Computed values

With HSE06 hybrid DFT, we obtain for a neutral vacant Hf site in a sheet of HfSSe (36 atoms per supercell) a VBM depth below vacuum of 6.48 eV.
Calculations on the Zn2SeTe(11-20) surface (space group R3m, #160) (d_slab = 4.1 Å) with DFT-LDA yield a VBM depth below vacuum of 5.81 eV.
Calculations on the alpha-quartz germania(0001) surface (d_slab = 9.5 Å) with r2SCAN meta-GGA yield a VBM depth below vacuum of 8.63 eV.
Calculations on the wurtzite indium(III) antimonide(11-20) surface (d_slab = 7.0 Å) with DFT (PBE) yield a VBM depth below vacuum of 4.91 eV. As measured, InSb (F-43m) has an ionisation energy of 4.8 eV (sum of gap and electron affinity).